LaB6 (lanthanum hexaboride) (Pm-3m), under uniaxial strain of +3% in the [001] direction by r2SCAN → resistivity from phonons at 300 K (in the basal plane) 8.514 μΩ cm, resistivity from phonons at 300 K (along c) 8.575 μΩ cm, electron-phonon coupling constant λ 0.258, electrons' mean free path at 300 K 20.00 nm [experimental value: unstrained LaB6 (CaB6 type, Pm-3m): resistivity = 15 μΩ cm; unstrained LaB6 (Pm-3m): resistivity = 15 μΩ cm (300 K), electron–phonon coupling constant = 0.33 (by McMillan's formula, from superconducting transition temperature)]